Calculated properties

unmodified copper (100), ordered monolayer of the phosphonic acid C6H7O3P (R-PO(OH)2 → RPO3H* + ½ H2, R = phenyl), molecular coverage 3.94 nm⁻², 2 per periodic cell
functional: optB88-vdW on rev-vdW-DF2 geometries
remark: not checked against measurements; noisy by about 0.05 eV
work function of the uncoated surface: 4.84 eV

unmodified ruthenium (0001), ordered monolayer of the amine C4H11N (R-NH2 → RNH2*, R = butyl), molecular coverage 4.54 nm⁻², 2 per periodic cell
functional: optB88-vdW on rev-vdW-DF2 geometries
remark: not checked against measurements; noisy by about 0.05 eV
work function of the uncoated surface: 5.32 eV

bare Ag(111), ordered monolayer of the thiol C6H6S (R-SH → RS* + ½ H2, R = phenyl), 3.47 molecules per nm², 1 per cell
functional: r2SCAN+rVV10 on rev-vdW-DF2 geometries
remark: not checked against measurements
work function of the uncoated surface: 4.56 eV

bare Mo(110), ordered monolayer of the phosphonic acid C12H11O3P (R-PO(OH)2 → RPO3H* + ½ H2, R = biphenyl-4-yl), 4.09 molecules per nm², 2 per cell
functional: optB88-vdW on rev-vdW-DF2 geometries
remark: not checked against measurements; noisy by about 0.05 eV
work function of the uncoated surface: 4.85 eV

bare W(110), ordered monolayer of the carboxylic acid C13H10O2 (R-COOH → RCOO* + ½ H2, R = biphenyl-4-yl), 3.54 molecules per nm², 1 per cell
functional: rev-vdW-DF2
remark: not checked against measurements
work function of the uncoated surface: 5.06 eV

uncoated TiN(100) substrate, ordered monolayer of the amine C6H7N (R-NH2 → RNH2*, R = phenyl), molecular coverage 3.74 nm⁻², 1 per periodic cell
functional: optB88-vdW on rev-vdW-DF2 geometries
remark: not checked against measurements; noisy by about 0.05 eV
work function of the uncoated surface: 3.20 eV

unmodified cobalt (0001), ordered monolayer of the carboxylic acid C3H6O2 (R-COOH → RCOO* + ½ H2, R = ethyl), molecular coverage 3.81 nm⁻², 1 per periodic cell
functional: optB88-vdW on rev-vdW-DF2 geometries
remark: not checked against measurements; noisy by about 0.05 eV
work function of the uncoated surface: 5.23 eV

bare Au(111), ordered monolayer of the thiol C10H5F17S (R-SH → RS* + ½ H2, R = 1H,1H,2H,2H-perfluorodecyl), 2.75 molecules per nm², 1 per cell
functional: rev-vdW-DF2
remark: not checked against measurements; without the herringbone reconstruction
work function of the uncoated surface: 5.47 eV

unmodified tantalum (110), ordered monolayer of the carboxylic acid C9H18O2 (R-COOH → RCOO* + ½ H2, R = octyl), molecular coverage 4.35 nm⁻², 1 per periodic cell
functional: optB88-vdW on rev-vdW-DF2 geometries
remark: not checked against measurements; noisy by about 0.05 eV
work function of the uncoated surface: 4.99 eV